Simulation summary

## Ag1 As1 Cl6 Cs1 [C2]
r2SCAN results
remark: without LO-TO splitting
top optical phonon: 301 cm⁻¹

## Rb₂SrCd₂O₄ (rubidium strontium cadmium oxide) [C2/m]
LDA results
remark: without LO-TO splitting
top optical phonon: 513 cm⁻¹

## Sc2Se3 [C2/m]
PET-OMat-S (machine-learned potential) results
remark: without LO-TO splitting
top optical phonon: 291 cm⁻¹

## Mg1 S2 Te1 Zn2 [Imm2]
PET-MAD-S 1.6 (machine-learned potential) results
remark: without LO-TO splitting
top optical phonon: 350 cm⁻¹

## TiAg3 [P63/mmc]
r2SCAN results
remark: doubtful; without LO-TO splitting
top optical phonon: 204 cm⁻¹

## Au2 K1 P1 Se4 [I222]
SevenNet-l3i5 (machine-learned potential) results
remark: without LO-TO splitting
top optical phonon: 346 cm⁻¹

## As4 O1 S3 [P1], +1.5% biaxial strain parallel to (001)
r²SCAN+D3(BJ) results
remark: without LO-TO splitting
top optical phonon: 520 cm⁻¹

## intermetallic Ti₅Al₂ [C2/m], at 12 GPa
PBEsol results
remark: without LO-TO splitting
top optical phonon: 368 cm⁻¹